First-principles data

We ran r2SCAN+rVV10 on a free-standing (111) film of 5 cation layers cut from monoclinic (P21/c) ZrO2 (at +1.5% biaxial strain, bare) (remark: not checked against measurements) and found that its bulk in-plane stress parallel to the 7.44 Å cell axis at the film's strain (negative if compressive) is 5.31 GPa, its yy component of the bulk stress tensor at equal strain (x along the 7.44 Å cell vector, z along the film normal, positive for tension) is 3.48 GPa, its absolute off-diagonal in-plane stress σ_xy of the equally strained bulk crystal (x ∥ 7.44 Å lattice vector) is 0.69 GPa, its surface stress f along the 7.44 Å cell axis (f > 0 for tension) is 3.99 N/m, its transverse surface stress (90° to the 7.44 Å cell axis, tensile > 0) is 2.07 N/m and its absolute shear surface stress along the 7.44 Å lattice vector is 0.99 N/m.